Calculated properties

amorphous In-Zn oxide (In:Zn = 1:2), O atom (bonded to 1 In and 3 Zn; 3.69 Å from the defect) at interstitial H (charge +1; as a hydroxyl; nearest metals Zn at 2.2 Å, Zn at 2.5 Å, In at 2.6 Å, In at 2.6 Å and In at 2.8 Å) by r²SCAN (remark: such values missed their lab check; a learned potential made the glass) => ¹⁷O NMR quadrupolar coupling parameter C_Q 2.15 MHz, EFG asymmetry parameter η 0.73
amorphous InGaZnO4 (a-InGaZnO4), O atom (bonded to 2 Ga and 1 Zn; to 1 In, 1 Ga and 1 Zn without the defect; 2.12 Å from the defect) at an O vacancy holding one H (charge -1; as H on metal; the missing O was bonded to 1 In, 2 Ga and 1 Zn; nearest metals Zn at 1.9 Å, Ga at 1.9 Å, In at 2.5 Å, Ga at 2.9 Å and Ga at 3.1 Å) by r²SCAN (remark: such values missed their lab check; a learned potential made the glass; it may ionize in a larger cell; metals trap two of the electrons, and in HSE06 such forms are almost never as stable as charge +1; includes a lasting rearrangement of the glass) => ¹⁷O NMR quadrupolar coupling parameter C_Q 4.77 MHz, EFG asymmetry parameter η 0.69
amorphous indium gallium oxide with an atomic In:Ga ratio of 1:1, O atom (bonded to 2 In and 2 Ga; 3.00 Å from the defect) at interstitial H (charge -1; as a hydroxyl; nearest metals In at 2.4 Å, Ga at 2.6 Å, In at 2.8 Å, Ga at 3.1 Å and Ga at 3.3 Å) by r²SCAN (remark: such values missed their lab check; a learned potential made the glass; metals trap two of the electrons, and in HSE06 such forms are almost never as stable as charge +1) => ¹⁷O NMR quadrupolar coupling parameter C_Q -2.59 MHz, EFG asymmetry parameter η 0.75
amorphous indium gallium oxide with an atomic In:Ga ratio of 2:1, O atom (bonded to 2 In and 1 Ga; to 3 In and 1 Ga without the defect; 2.79 Å from the defect) at an O vacancy (charge +2; the missing O was bonded to 4 In; nearest metals In at 2.3 Å, In at 2.3 Å, In at 2.5 Å, In at 2.7 Å and Ga at 3.8 Å) by LAK on r²SCAN geometries (remark: such values missed their lab check; a learned potential made the glass; the sign means little, as η is near 1) => ¹⁷O NMR quadrupolar coupling parameter C_Q -4.14 MHz
In-Ga-Zn oxide (amorphous, 1:3:6 metal atomic ratio), O atom (bonded to 2 Ga and 1 Zn; 2.77 Å from the defect) at interstitial H (charge -1; as a hydroxyl; nearest metals Zn at 2.4 Å, Zn at 2.4 Å, Ga at 2.6 Å, In at 2.7 Å and Ga at 3.0 Å) by LAK on r²SCAN geometries (remark: such values missed their lab check; a learned potential made the glass; metals trap two of the electrons, and in HSE06 such forms are almost never as stable as charge +1; includes a lasting rearrangement of the glass) => ¹⁷O NMR quadrupolar coupling parameter C_Q 5.07 MHz
amorphous indium gallium oxide with an atomic In:Ga ratio of 1:5, O atom (bonded to 1 In and 2 Ga; 2.89 Å from the defect) at an O vacancy (charge 0; the missing O was bonded to 1 In and 2 Ga; nearest metals Ga at 1.4 Å, In at 2.0 Å, Ga at 2.7 Å, Ga at 2.9 Å and Ga at 3.3 Å) by LAK on r²SCAN geometries (remark: such values missed their lab check; a learned potential made the glass) => ¹⁷O NMR quadrupolar coupling parameter C_Q 4.62 MHz
In-Ga-Zn oxide (amorphous, 2:1:2 metal atomic ratio), O atom (bonded to 2 In, 1 Ga and 1 Zn; 2.62 Å from the defect) at interstitial H (charge -1; as H on metal; nearest metals Zn at 1.7 Å, Zn at 1.8 Å, In at 3.0 Å, Ga at 3.0 Å and In at 3.2 Å) by LAK on r²SCAN geometries (remark: such values missed their lab check; a learned potential made the glass; usually not the lowest form at this charge) => ¹⁷O NMR quadrupolar coupling parameter C_Q 3.48 MHz
amorphous gallium zinc oxide with an atomic Ga:Zn ratio of 1:2, O atom (bonded to 3 Ga; 3.33 Å from the defect) at an O vacancy holding one H (charge +1; as H on metal; the missing O was bonded to 1 Ga and 3 Zn; nearest metals Zn at 1.8 Å, Zn at 1.9 Å, Zn at 2.8 Å, Ga at 3.0 Å and Zn at 3.2 Å) by r²SCAN (remark: such values missed their lab check; a learned potential made the glass; includes a lasting rearrangement of the glass) => ¹⁷O NMR quadrupolar coupling parameter C_Q 5.99 MHz, EFG asymmetry parameter η 0.30